With r2SCAN+D3(BJ), we obtain for Bi substituting for Te (site 2 of 3) in a sheet of Sb4Se3Te3 (16.7% Bi) a highest spin magnetic moment among all atomic sites of 0.085 μB.

As measured, TiC (Fm-3m) has a mean surface energy of 1.19 J/m² (polycrystal). Calculations on the (001) face of rock-salt titanium carbide (10.8 Å thick film) with MEAM (force field) yield a surface energy γ of 2.97 J m-2.

Calculations on neutral H_{i} in hexagonal diamond silicon (36-atom host supercell, chemical potentials taken from the elemental phases) with DFT-PBE (remark: doubtful: it includes the strain energy of another functional's geometry) yield an energy of formation of 1.62 eV.

With HSE06@PBE, we obtain for In5GaP3As3 in Cm a computed bandgap of 0.83 eV.

Experimentally, Cu2O (Pn-3m) has a formation enthalpy of -171 kJ/mol, or -0.591 eV/atom (cubic). Calculations on Cu2O in Pn-3m with DFT-PBEsol yield a heat of formation of -0.38 eV atom⁻¹.

Calculations on Re_{W} in tetragonal tungsten disilicide in I4/mmm (site fraction 1/9) with DFT-PBE yield a DOS within ~0.4 eV of EF of 0.149 states/eV per atom.

Calculations on a sheet of Bi2S3 in R-3m (1 layer) with PBE+D3(BJ) yield a cleaving energy of 0.35 J m-2.

Calculations on Na3AgTa2Sb2O12 in R3 with SevenNet-0 (machine-learned potential) yield an arithmetic mean of the Voigt and Reuss shear moduli of 76.09 GPa, a Young's modulus E in the Hill approximation of 194.6 GPa, a max. Γ phonon freq. (computed cell) of 852.0 1/cm, a mixing energy relative to Ag2TaSbO6 and Na2TaSbO6 in the R-3 structure of -0.299 meV per atom, a Voigt-Reuss-Hill Poisson ratio ν_VRH of 0.279 and an aggregate compressional wave velocity VP of 6.103 km s⁻¹.

Calculations on neutral H_{i} in Sr3AsCl3 in Pm-3m (supercell size: 28 atoms) with hybrid DFT (HSE06) yield a computed occupied-unoccupied gap of 1.025 eV, a total spin moment ms of the cell of 1 μB and a highest spin magnetic moment among all atomic sites of 0.152 μB.

Calculations on Si3Ge in P-4m2 with SevenNet-l3i5 (machine-learned potential) yield an arithmetic mean of the Voigt and Reuss shear moduli of 44.19 GPa, a Young's modulus E in the Hill approximation of 113.1 GPa, a mixing energy relative to Si and Ge in the Fd-3m structure of 7.789 meV per atom, a Voigt-Reuss-Hill Poisson ratio ν_VRH of 0.280, an aggregate compressional wave velocity VP of 6.857 km s⁻¹ and an isotropic aggregate VS of 3.792 km s⁻¹.

Calculations on Ta_{Mo} (site 3 of 3) in W2Mo5 in C2/m (site fraction 1/20) with DFT (r2SCAN) yield a DOS within ~0.4 eV of EF of 0.508 states/eV per atom.

Calculations on the (010) face of AuIn2Sn2 in Fmm2 (4.9 Å thick film) with DFT-PBE yield a DOS within ~0.2 eV of EF of 0.499 states/eV per atom.

Calculations on a neutral Se vacancy (6-fold site) in LiAsSe2 in C2/m (32-atom cell, from the pure elements) with DFT-PBE (remark: doubtful: it includes the strain energy of another functional's geometry) yield an energy of formation of 0.83 eV.

With PBE+D3(BJ), we obtain for a two-dimensional (2D) nanosheet of tetradymite-type Bi2Te2Se in R-3m (1-layer-thick film) a heat of formation of -0.22 eV atom⁻¹.

Calculations on ScInAlBP4 in Cm with PET-OMat-S (machine-learned potential) yield a V/N of 18.8 A^3/atom.

Calculations on ScGaAlN3 in P3m1 with MACE-MPA-0 (machine-learned potential) yield an arithmetic mean of the Voigt and Reuss shear moduli of 68.04 GPa, a Young's modulus E in the Hill approximation of 178.8 GPa, an elastic tensor component C11 of 280.6 GPa, an elastic tensor component C12 of 110.5 GPa, an elastic tensor component C13 of 101.8 GPa and an elastic tensor component C33 of 253.9 GPa.